Calculations on the isolated neutral Na–Sn diatomic system (lowest-lying state found, unrestricted orbitals) with scalar-relativistic r2SCAN yield a net number of unpaired spins (2 Å apart) of 3, a net number of unpaired spins (2.2 Å apart) of 3 and a net number of unpaired spins (2.4 Å apart) of 3.

Calculations on an F atom (bonded to W, and to Rh of the surface; one of 3 alike) of intact adsorbed WF6 on bare Rh(111) surface (adsorbed at a surface density of 1.01 × 10¹⁴ per cm²) with r2SCAN on r2SCAN+rVV10 geometries yield a Bader charge of F (ground state) of -0.65 e, a Bader charge of F (with the core hole, counting its charge) of -0.02 e, an adsorbate's gain of Bader electrons with the core hole (which overstates the charge transfer) of 0.56 and a range of the initial-state F 1s shifts over the like atoms (highest less lowest) of 0.07 eV.

With PBE0-D3(BJ)//ωB97X-D3(BJ), we obtain for the gas-phase dissociative electron attachment e⁻ + AsHPh → AsH⁻ + Ph (remark: not checked against measurements) a thermochemical threshold energy at 0 K of 2.06 eV.

With PW6B95-D3(BJ)//ωB97X-D3(BJ), we obtain for the gas-phase adduct of MoCl4 with CH3OH preceding protonolysis to Mo(CH3O)Cl3 and HCl (multiplicity = 3) (remark: not checked against measurements) an enthalpy at 298 K relative to the separated reactants of -70.2 kJ/mol.

Calculations on one Cs atom on a perfect, vacancy-free 1H-WS2 ML sheet (freestanding) with r2SCAN+rVV10 (remark: this method missed its lab check) yield a binding energy (at its deepest site, against the free atom, positive if bound) of 1.72 eV, an energy relative to the free atom (at the transition state for passing through) of 13.63 eV, an energy relative to bulk Cs (at its deepest site) of -0.94 eV and an energy relative to bulk Cs (at the transition state for passing through) of 14.41 eV.

Calculations on Ti(CH3)2Cp adsorbed on N/Ti-terminated TiN(100) with rev-vdW-DF2 (remark: this method missed its lab check) yield a formation energy (against Ti(s), CH4(g) and H2(g)) of 4.64 eV.

With DFT (r2SCAN), we obtain for an interstitial O2 molecule in amorphous In-Ga-Zn oxide (In:Ga:Zn = 2:1:2) (void-adjacent site where it sits as triplet O2 in charge state 0, one O not bonded to any metal, the other bonded to Zn at 2.32 Å) (remark: a learned potential made the glass; not checked against measurements, and a related check on crystals missed; one site in one model; includes a lasting rearrangement of the glass) a transition level below conduction band (0/-1) of 0.54 eV and a transition level below conduction band (-1/-2) of 0.32 eV.

Calculations on NiSi(111), Ni/Si-terminated: cyclo[C(CH2CH3)(SiCl)CHCHCHCH]* → cyclo[C(CH2CH3)(Si)CHCHCHCH]* + Cl* with rev-vdW-DF2 (remark: the surface itself rearranges; the barrier may be too low, as DFT didn't follow the whole path) yield a Si-Cl distance in the transition state (breaking bond) of 2.63 Å, a magnitude of the transition state's imaginary frequency (rigid slab) of 32 cm-1, a net Bader charge on the adsorbate in the transition state of -1.28 e and a zero-point correction to the forward barrier of -0.03 eV.

Calculations on Mo(CH3)Cl* → Mo(CH3)* + Cl* on Mo(110) with optB88-vdW//rev-vdW-DF2 (remark: this method puts whole depositions too far uphill) yield a reaction energy (each species adsorbed separately) of 0.27 eV.

Calculations on a divacancy (V2) in diamond cubic Si [Fd-3m] (charge +1, spin 1/2, about C2h symmetry, nucleus: Si with 4 Si at 2.35 to 2.38 Å, 3.81 Å from the atom with the most spin, mean of 4 alike) with DD-PBE0 on HSE06 geometries (remark: the ground state is unsure; not the lowest state that a search found) yield a net spin on the atom (in its Voronoi cell) of 0.015 electrons.

With HSE06 ΔSCF on r2SCAN+rVV10 geometries, we obtain for a surface O atom (bonded to H and Ga, and to In of the adsorbate; 0.4 Å below the adsorbate-free surface's top heavy atom) beside intact adsorbed InCp on a-InGaZnO4 with OH coverage of 6.9 nm⁻² (adsorbed at a surface density of 0.86 × 10¹⁴ per cm²) (remark: its lab check passed, but had no case like this; one small patch, and a learned potential made the glass; the surface is metastable, as it has a lower form; partly dissociated, with a bond stretched by over 18%) a core-level O 1s binding energy (from the vacuum level of the adsorbate-free surface, calibrated to one measured line) of 536.84 eV and a core-level O 1s binding-energy shift (relative to the substrate's own line) of 2.31 eV.

Calculations on a W-on-Hf substitution in monoclinic HfO2 (total magnetic moment 2 μB for q = -2 and 1 μB for q = -3, metastable configuration at q = -2) with HISS (remark: one charge is never the lowest (negative U); the same atoms are lower as another defect; the host also self-traps holes; such values missed their lab check) yield a vertical emission energy if radiative (hole capture at charge -3) of 4.62 eV.

Calculations on W on Ti's site in tetragonal PbTiO3 [P4mm] with DD-RSH-CAM (remark: a further charge may be stable) yield a highest stable charge of 2 e and a lowest stable charge of 0.00 e.

With PBE0-D3(BJ) on r2SCAN+rVV10 geometries, we obtain for the reaction Si-OH + NH3 → Si-NH2 + H2O of one molecule with one Si-OH bond in amorphous SiO2 with one OH group to six Si (modelled as Si36O75H6) (at one 1.62 Å bond picked for a low product, with the attacked Si bonded to 4 O, and the leaving O to 1 H and 1 Si at an angle of 114° to the bond) (remark: barely checked against measurements; the glass is a bond-switching model; probably about 0.2 eV too low, to judge by coupled cluster on molecules; the highest of 2 saddles) a transition-state energy (relative to the free gas and the empty glass) of 1.16 eV.

Calculations on the homogeneous gas reaction in which MoCl4 oxidatively adds CH3OH to afford MoH(CH3O)Cl4 with ωB97X-D3(BJ) yield a reaction entropy at 298 K and 1 bar of -167.9 J/(mol K) and a zero-point contribution to the reaction enthalpy of 0.9 kJ/mol.

Calculations on the gas-phase dissociative ionization e⁻ + ZrEt → Zr + C2H5⁺ + 2 e⁻ with PBE0-D3(BJ)//ωB97X-D3(BJ) (remark: not checked against measurements; a ground state's spin is unsure; an atom's spin-orbit lowering may be too small) yield a thermochemical threshold energy at 0 K of 10.64 eV.

With ωB97X-D3(BJ), we obtain for the gas-phase reaction Ru(C2H5)Cp(CO) + HOSiH2OSiH2OH → RuH(OSiH2OSiH2OH)(C2H5)Cp(CO) (second reactant: a molecular model of a pair of neighbouring silanols; surface modeled: silica) (remark: a species has a lower, rearranged form) a reaction entropy at 298 K and 1 bar of -212.2 J/(mol K) and a zero-point contribution to the reaction enthalpy of 7.4 kJ/mol.

With r2SCAN+rVV10, we obtain for P42/nmc tetragonal Hf0.5Zr0.5O2, Sr on 3.12% of cation sites, compensating O vacancies on 1.56% of O sites (film constrained in plane to the (111) net of the polar phase, biaxially strained by -3%, own lowest-energy orientation, alloy modeled by one Zr16Hf15SrO63 SQS) (remark: not checked against measurements; the tetragonal cell is distorted, and is tetragonal only on average) a shortest edge of the pseudocubic cell of 5.108 Å, a middle edge of the pseudocubic cell of 5.117 Å and a longest edge of the pseudocubic cell of 5.249 Å.

Calculations on the band of the O-H stretch of OH bonded to two Al (the higher in wavenumber of 2 such; one mode per cell) at the reacting site before the step O-H* + SiH3(NSi2H6) → O-SiH3* + disilazane on hydroxyl-covered (0001) face of alpha-Al2O3 with 15.3 bridged OH groups/nm² (A_cell = 1.4 nm²) with DFT (PBEsol) (remark: not checked against measurements) yield an infrared intensity (per cell, field normal to the surface) of 12 km/mol.

Calculations on the reaction N-H* + SiH3(NSi2H6) → N-SiH2(NSi2H6)* + H2 (first ligand exchange) on β-Si3N4(0001) with 6.0 NH2 and 6.0 NH per nm² (1.50 nm² cell) with r2SCAN+rVV10 (remark: not checked against measurements; includes a rearrangement after desorption) yield a desorption energy of the gaseous product of -0.09 eV.

Calculations on the reaction H* + H* → H2(g) (recombinative desorption) at neighbouring atoms of two dimers in one row (Si-H and Si-H) on otherwise clean Si0.5Ge0.5(001) 2×1 surface (lateral cell area of 2.46 nm²) with transition-state theory on HSE06-D3(BJ)//r2SCAN+rVV10 (remark: r2SCAN+rVV10 missed its lab check on barriers; one random arrangement of the alloy) yield a log10 of the rate constant of crossing the barrier in s⁻¹ (400 °C) of -0.8, a log10 of the rate constant of crossing the barrier in s⁻¹ (600 °C) of 2.5, a log10 of the rate constant of crossing the barrier in s⁻¹ (800 °C) of 4.5 and a log10 of the rate constant of crossing the barrier in s⁻¹ (1000 °C) of 5.9.

Calculations on F occupying the oxygen site in amorphous 2:1:3 In-Ga-Zn oxide (O site originally coordinated by Ga (1.89 Å) and two In (2.09, 2.19 Å), EF at the CBM, referenced to ½F2 and ½O2) with DFT (r2SCAN) (remark: a learned potential made the glass; not checked against measurements; one site in one model; may include the glass's own relaxation; includes a lasting rearrangement of the glass) yield a formation energy (charge +1) of -1.91 eV.

Calculations on interstitial O in wurtzite AlN [P63mc] (charge +1, 1 unpaired electron, no free-carrier scattering, 1e20 defects/cm³, averaged over directions) with HSE06 (partly with r2SCAN force constants) + T-matrix and Boltzmann transport (remark: the same calculation in r2SCAN missed its lab check on dopants that give free carriers; the defect's scattering is probably a little low; leaves out scattering by the defect's spin or reorientation) yield a lattice thermal conductivity at 300 K (free paths limited by boundaries to 20 nm) of 28.9 W/(m K), a lattice thermal conductivity at 300 K (free paths limited by boundaries to 100 nm) of 60.9 W/(m K) and a lattice thermal conductivity at 300 K (free paths limited by boundaries to 1000 nm) of 110 W/(m K).

Calculations on the reaction SiH2Cl* → SiHCl* + H* on Si-terminated ZrSi2(021) (axes c < a < b) with harmonic transition-state theory on RPBE//rev-vdW-DF2 yield a log10 of the forward rate constant in s⁻¹ (200 °C) of 6.7, a log10 of the forward rate constant in s⁻¹ (300 °C) of 7.8, a log10 of the forward rate constant in s⁻¹ (400 °C) of 8.5 and a log10 of the backward rate constant in s⁻¹ (300 °C, per site at unit coverages) of 4.7.